{"formula": "Al2Ni (11-20)", "sg": "No. 164", "case": "8.3 Å thick", "xc": "GGA-PBEsol", "work function [eV]": 4.38}